Simulation summary

Q: What does r²SCAN give for Ca6N3Se (P2_1/m)?
A: The main component V_zz of the EFG tensor at Se is -10.3 ×10²¹ V/m² and the Se quadrupolar asymmetry parameter η_Q is 0.33.